First-principles data

We ran r2SCAN-L on the (110) surface of Ti7Mn2 (space group C2/m) (11.5 Å film) and found that its theoretical band gap is 0.00 eV.